{"compound": "PmCuOS", "space_group": "P4/nmm", "method": "r2SCAN meta-GGA", "shortest Pm–O bond length [Å]": 2.30, "shortest Cu–S bond length [Å]": 2.40}
{"compound": "Na3In3CrBr8", "space_group": "C2/m", "method": "r2SCAN+U+rVV10 shifted to the HSE06 gap", "direct absorption edge (α = 1 μm⁻¹) [eV]": 2.81, "theoretical E_onset − E_g [eV]": 0.15, "direct absorption edge (α = 10 μm⁻¹) [eV]": 4.71, "589 nm absorption coefficient due to k-conserving transitions [per μm]": 0.00, "ideal solar conversion efficiency of a 0.5 micron thick PV cell without phonon-assisted absorption [%]": 3.0}
{"compound": "NaTlF4", "space_group": "P4/mmm", "method": "r2SCAN meta-GGA", "formation enthalpy [eV/atom]": -2.38}
{"compound": "Ba2 Cl1 O4 V1", "space_group": "Pbcm", "method": "r2SCAN meta-GGA", "formation enthalpy [eV/atom]": -3.12}
{"compound": "C12H23NO4", "space_group": "Cc", "method": "r2SCAN+rVV10", "energy offset between the first and second valence bands [eV]": 0.00}
{"compound": "As2 Ca1 Ni1 Rh1", "space_group": "P4/nmm", "method": "r2SCAN meta-GGA", "shortest Ni–As bond length [Å]": 2.31, "shortest Rh–As bond length [Å]": 2.50, "shortest Ca–As bond length [Å]": 3.13}
{"compound": "Al(HPO4)(H2PO4)·H2O", "space_group": "P21/c", "method": "r2SCAN+rVV10", "O 2p orbital occupancy per atom": 5.1, "O 2p-band center vs. VBM (occupied states) [eV]": -3.10}
{"compound": "Ga4 Mg4 Sr3", "space_group": "Immm", "method": "r2SCAN meta-GGA", "imaginary dielectric function ε_2 (interband only) at 3 eV": 9.5, "imaginary dielectric function ε_2 (interband only) at 5 eV": 4.1}
{"compound": "C6 N6 O3", "space_group": "P63/m", "method": "r2SCAN + spin-orbit coupling", "valence-band spin splitting [meV]": 0.00, "k-linear spin-splitting coefficient of the valence band [eV Å]": 0.00, "spin splitting Δ_CB [meV]": 0.00, "coefficient α of the linear-in-k spin splitting in the conduction band [eV Å]": 0.00}
{"compound": "Hf4C2O", "space_group": "C2/m", "method": "r2SCAN meta-GGA", "average Bader volume of Hf [Å3]": 15.0, "average Bader volume of C [Å3]": 13.1, "average Bader volume of O [Å3]": 10.9}
{"compound": "K3 Mg1 O9 Pu2", "space_group": "Cm", "method": "r2SCAN+U", "volume magnetization μ_0M [T]": 0.055}
{"compound": "Mg1 Se4 V2", "space_group": "C2/m", "method": "r2SCAN meta-GGA", "B/G": 1.64, "longitudinal sound velocity [km s⁻¹]": 4.78, "transverse acoustic velocity [km s⁻¹]": 2.77, "mean sound speed [km s⁻¹]": 3.08, "Debye temperature [K]": 334, "minimum lattice thermal conductivity κ_min [W/(m K)]": 0.77}
{"compound": "Mn1 S6 Sc1 Y2", "space_group": "P21/c", "method": "r2SCAN meta-GGA", "ΔE to next VB (same spin) [eV]": 0.00}
{"compound": "Ir1 Rh6 V1", "space_group": "P4/mmm", "method": "r2SCAN meta-GGA", "DOS at the Fermi level (SOC included) [per eV per atom]": 0.99, "atomization energy per atom with SOC [eV/atom]": 5.51}
{"compound": "Fr2B2S5", "space_group": "Cmcm", "method": "r2SCAN+rVV10", "shortest B–S bond length [Å]": 1.75, "shortest Fr–S bond length [Å]": 3.54}
{"compound": "Bi1 Ga2 Sc8", "space_group": "C2/m", "method": "r2SCAN meta-GGA", "formation enthalpy [eV/atom]": -0.40}